According to anisotropic Eliashberg theory in PBEsol, ScRhCu3Zn (R3m) has a superconducting transition temperature from anisotropic Eliashberg theory of 0.4 K.
According to anisotropic Eliashberg theory in PBEsol, LiScRhGe (F-43m) has a superconducting transition temperature from anisotropic Eliashberg theory of 1.7 K.
At the anisotropic Eliashberg theory in PBEsol level, SrOs2P2 (I4/mmm) shows a superconducting transition temperature from anisotropic Eliashberg theory of 0.8 K.
At the anisotropic Eliashberg theory in PBEsol level, Lu2RhIr (Fm-3m) shows a superconducting transition temperature from anisotropic Eliashberg theory of 0.0 K.
At the anisotropic Eliashberg theory in PBEsol level, NiAs-type niobium monosulfide shows a superconducting transition temperature from anisotropic Eliashberg theory of 16.3 K.
According to anisotropic Eliashberg theory in PBEsol, Mg3B4 (Immm) has a superconducting transition temperature from anisotropic Eliashberg theory of 0.0 K.
At the anisotropic Eliashberg theory in PBEsol level, Ti3AlH (Pm-3m) shows a superconducting transition temperature from anisotropic Eliashberg theory of 3.3 K.
According to anisotropic Eliashberg theory in PBEsol, K2In7 (P-3m1) has a superconducting transition temperature from anisotropic Eliashberg theory of 2.6 K.